Simulation summary

- rock salt GaN with In on 50% of the cation sites, stress-free, one quasi-random Ga24In24N48 cell: r2SCAN+rVV10 (remark: not checked against measurements) a-axis lattice constant 4.485 Å